Relaxed structures from a DFT study of SiCH3 adsorbed on Si-terminated NbSi2(10-12) precovered with 9.8 C per nm²

They can include metastable forms and reference structures, such as a clean host or a free molecule. Learned potentials proposed many of the starting structures, and made any amorphous part.

A slab (C16H3Nb27Si61), relaxed in rev-vdW-DF2 with the first 45 atoms held:
107
Lattice="14.3393 0 0 -4.658 10.7008 0 0 0 25" pbc="T T F"
Si 10.837 1.617 6
Si 6.56 2.243 6.037
Si -0.275 5.184 6
Si 9.787 5.81 6.037
Si 2.952 8.751 6
Si -1.325 9.377 6.037
Si 13.782 0.504 6.487
Si 2.67 4.071 6.487
Si 5.897 7.638 6.487
Nb 8.364 0.541 6.881
Si 4.105 1.081 6.863
Nb 11.592 4.108 6.881
Si 7.332 4.648 6.863
Nb 0.479 7.674 6.881
Si 10.559 8.215 6.863
Nb 0.284 2.986 7.313
Nb 3.511 6.553 7.313
Nb 6.738 10.12 7.313
Nb 1.702 0.082 7.744
Nb 4.929 3.648 7.744
Nb 8.156 7.215 7.744
Si 9.119 3.031 7.763
Si -1.993 6.598 7.763
Si 1.234 10.165 7.763
Si 12.238 1.901 8.138
Si 1.126 5.468 8.138
Si 4.353 9.035 8.138
Si 6.803 2.023 8.588
Si 2.526 2.649 8.626
Si 10.03 5.59 8.588
Si 5.753 6.216 8.626
Si -1.082 9.157 8.588
Si 8.981 9.783 8.626
Si 9.748 0.911 9.076
Si -1.364 4.478 9.076
Si 1.863 8.045 9.076
Nb 4.331 0.947 9.47
Si 0.071 1.487 9.451
Nb 7.558 4.514 9.47
Si 3.298 5.054 9.451
Nb 10.785 8.081 9.47
Si 6.525 8.621 9.451
Nb 10.589 3.393 9.901
Nb -0.523 6.96 9.901
Nb 2.704 10.526 9.901
Si 5.087 3.44 10.339
Nb 0.885 4.062 10.329
Nb 4.113 7.634 10.35
Si -2.824 10.561 10.328
Nb 12.028 0.461 10.437
Si 8.297 7.02 10.356
Si 11.457 5.84 10.64
Si 8.111 2.325 10.696
Si 0.379 9.396 10.71
Si 1.693 6.581 11.224
Si 9.302 9.479 11.153
Si 4.979 10.227 11.232
Si 2.681 2.418 11.27
Si 12.91 2.989 11.3
Si 5.999 5.971 11.254
Si -2.001 8.44 11.362
Si 9.058 4.939 11.462
Si 5.737 1.255 11.692
Si 10.215 1.858 11.794
Si -0.779 5.423 11.791
Nb 6.792 8.558 12.047
Si 2.549 8.98 12.085
Nb 0.248 1.077 12.203
Nb 3.577 4.969 12.209
Nb 9.999 7.255 12.379
Nb -1.289 10.694 12.525
Nb 6.409 3.666 12.623
C 12.377 0.116 12.726
Nb 11.326 4.499 12.909
Si 4.657 7.5 12.922
Nb 8.057 1.113 13
C 2.213 1.66 13.02
Nb 0.047 7.925 13.034
C -2.338 8.322 13.192
C -1.182 2.768 13.325
C 9.068 5.347 13.32
C 4.561 3.475 13.372
C 10.25 2.491 13.542
C -1.005 5.677 13.601
Si -0.001 4.145 13.701
Si -3.732 9.524 13.691
C 3.188 9.732 13.746
C 0.202 10.037 13.737
Si 5.053 9.817 13.816
Si 11.843 1.571 13.943
C 3.853 6.285 13.883
Si 2.92 3.012 13.983
Si 8.022 6.912 13.977
Si 8.94 3.635 14.148
Si 7.944 9.559 14.146
C 7.403 2.718 14.167
C 1.746 4.373 14.208
C 9.311 8.318 14.297
Si -2.311 6.771 14.43
Si 2.202 6.124 14.476
C 1.145 7.544 14.743
Si 1.624 9.3 14.651
Si 6.509 10.689 15.529
C 6.186 10.644 17.38
H 10.043 0.65 17.64
H 5.881 9.635 17.689
H 11.755 0.224 17.928

A slab (C16H3Nb27Si61), relaxed in rev-vdW-DF2 with the first 45 atoms held:
107
Lattice="14.3393 0 0 -4.658 10.7008 0 0 0 25" pbc="T T F"
Si 10.837 1.617 6
Si 6.56 2.243 6.037
Si -0.275 5.184 6
Si 9.787 5.81 6.037
Si 2.952 8.751 6
Si -1.325 9.377 6.037
Si 13.782 0.504 6.487
Si 2.67 4.071 6.487
Si 5.897 7.638 6.487
Nb 8.364 0.541 6.881
Si 4.105 1.081 6.863
Nb 11.592 4.108 6.881
Si 7.332 4.648 6.863
Nb 0.479 7.674 6.881
Si 10.559 8.215 6.863
Nb 0.284 2.986 7.313
Nb 3.511 6.553 7.313
Nb 6.738 10.12 7.313
Nb 1.702 0.082 7.744
Nb 4.929 3.648 7.744
Nb 8.156 7.215 7.744
Si 9.119 3.031 7.763
Si -1.993 6.598 7.763
Si 1.234 10.165 7.763
Si 12.238 1.901 8.138
Si 1.126 5.468 8.138
Si 4.353 9.035 8.138
Si 6.803 2.023 8.588
Si 2.526 2.649 8.626
Si 10.03 5.59 8.588
Si 5.753 6.216 8.626
Si -1.082 9.157 8.588
Si 8.981 9.783 8.626
Si 9.748 0.911 9.076
Si -1.364 4.478 9.076
Si 1.863 8.045 9.076
Nb 4.331 0.947 9.47
Si 0.071 1.487 9.451
Nb 7.558 4.514 9.47
Si 3.298 5.054 9.451
Nb 10.785 8.081 9.47
Si 6.525 8.621 9.451
Nb 10.589 3.393 9.901
Nb -0.523 6.96 9.901
Nb 2.704 10.526 9.901
Nb 12.016 0.461 10.32
Nb 0.876 4.068 10.335
Si 8.317 7.021 10.349
Nb 4.138 7.62 10.339
Si -2.807 10.579 10.315
Si 5.099 3.462 10.356
Si 8.231 2.275 10.706
Si 11.413 5.873 10.654
Si 0.344 9.39 10.668
Si 5.031 10.207 11.138
Si 2.726 2.458 11.25
Si 1.692 6.572 11.221
Si 9.261 9.53 11.2
Si 12.883 2.966 11.303
Si 6.021 6.014 11.339
Si 9.079 4.861 11.425
Si -2.018 8.408 11.352
Si 5.721 1.274 11.662
Si -0.797 5.433 11.795
Si 2.501 8.966 11.98
Si 10.393 1.738 12.063
Nb 6.817 8.526 12.052
Nb 3.596 5.003 12.209
Nb 0.353 1.227 12.374
Nb 9.801 7.255 12.505
Nb -1.259 10.644 12.52
Nb 6.489 3.689 12.632
Nb 7.915 0.946 12.883
C 2.353 1.69 13.002
Nb 11.287 4.551 12.953
Si 4.494 7.753 12.999
Nb 0.076 7.958 13.001
C 8.939 5.233 13.236
C -2.225 8.496 13.218
C -1.152 2.74 13.283
Si -3.739 9.589 13.283
C 4.655 3.551 13.429
C -1.035 5.702 13.619
C 3.346 9.484 13.64
C 0.385 10.137 13.63
Si 0.006 4.169 13.689
Si 7.366 6.322 13.679
Si 5.174 9.98 13.664
C 3.868 6.331 13.842
C 8.184 7.968 13.885
C 7.701 2.595 14.034
Si 2.99 3.072 13.992
C 14.229 0.051 14.18
Si 11.654 2.1 14.155
C 1.767 4.402 14.188
Si 9.036 3.734 14.351
Si -2.313 6.869 14.384
Si 2.222 6.153 14.473
Si 8.183 9.658 14.531
Si 1.735 9.293 14.581
C 10.761 3.589 14.744
C 1.146 7.573 14.728
Si 11.083 0.157 15.393
C 10.576 0.414 17.188
H 9.781 1.172 17.239
H 5.55 10.175 17.621
H 11.439 0.765 17.771

A slab (C15Nb27Si60), relaxed in rev-vdW-DF2 with the first 45 atoms held:
102
Lattice="14.3393 0 0 -4.658 10.7008 0 0 0 25" pbc="T T F"
Si 10.837 1.617 6
Si 6.56 2.243 6.037
Si -0.275 5.184 6
Si 9.787 5.81 6.037
Si 2.952 8.751 6
Si -1.325 9.377 6.037
Si 13.782 0.504 6.487
Si 2.67 4.071 6.487
Si 5.897 7.638 6.487
Nb 8.364 0.541 6.881
Si 4.105 1.081 6.863
Nb 11.592 4.108 6.881
Si 7.332 4.648 6.863
Nb 0.479 7.674 6.881
Si 10.559 8.215 6.863
Nb 0.284 2.986 7.313
Nb 3.511 6.553 7.313
Nb 6.738 10.12 7.313
Nb 1.702 0.082 7.744
Nb 4.929 3.648 7.744
Nb 8.156 7.215 7.744
Si 9.119 3.031 7.763
Si -1.993 6.598 7.763
Si 1.234 10.165 7.763
Si 12.238 1.901 8.138
Si 1.126 5.468 8.138
Si 4.353 9.035 8.138
Si 6.803 2.023 8.588
Si 2.526 2.649 8.626
Si 10.03 5.59 8.588
Si 5.753 6.216 8.626
Si -1.082 9.157 8.588
Si 8.981 9.783 8.626
Si 9.748 0.911 9.076
Si -1.364 4.478 9.076
Si 1.863 8.045 9.076
Nb 4.331 0.947 9.47
Si 0.071 1.487 9.451
Nb 7.558 4.514 9.47
Si 3.298 5.054 9.451
Nb 10.785 8.081 9.47
Si 6.525 8.621 9.451
Nb 10.589 3.393 9.901
Nb -0.523 6.96 9.901
Nb 2.704 10.526 9.901
Nb 0.891 4.071 10.334
Nb 4.141 7.621 10.331
Si -2.8 10.567 10.3
Nb 12.007 0.486 10.424
Si 5.095 3.468 10.36
Si 8.307 7.01 10.378
Si 8.123 2.291 10.702
Si 11.417 5.865 10.679
Si 0.325 9.392 10.674
Si 2.756 2.48 11.238
Si 12.908 3.014 11.207
Si 1.694 6.584 11.212
Si 9.301 9.515 11.194
Si 4.995 10.199 11.201
Si 6.035 5.998 11.338
Si 9.129 4.862 11.447
Si -2.04 8.427 11.376
Si 5.662 1.212 11.724
Si -0.77 5.454 11.776
Si 10.202 1.853 11.935
Si 2.462 8.948 11.952
Nb 0.349 1.191 12.115
Nb 6.841 8.584 12.08
Nb 3.601 5.009 12.207
Nb -1.321 10.694 12.51
Nb 9.845 7.251 12.566
Nb 6.464 3.674 12.67
C 7.971 10.672 12.724
Nb 7.891 0.904 12.877
Nb 11.428 4.492 12.923
C 2.283 1.739 12.985
Si 4.482 7.82 12.99
Nb 0.044 7.943 13.009
C -0.948 2.774 13.196
C -2.374 8.367 13.223
C 9.141 5.033 13.32
C 4.632 3.531 13.416
Si -3.724 9.682 13.417
Si 0.115 4.218 13.607
C -1.009 5.689 13.6
C 3.323 9.439 13.608
C 0.327 10.111 13.606
Si 12.168 1.501 13.731
C 10.637 2.518 13.674
Si 7.468 6.04 13.705
C 3.906 6.36 13.814
C 8.038 7.752 13.797
Si 5.165 10.002 13.793
Si 2.983 3.069 13.992
C 7.481 2.502 14.101
Si 9.054 3.303 14.115
C 1.826 4.443 14.191
Si 8.375 9.501 14.286
Si -2.319 6.8 14.407
Si 2.276 6.187 14.486
Si 1.706 9.298 14.56
C 1.142 7.569 14.716
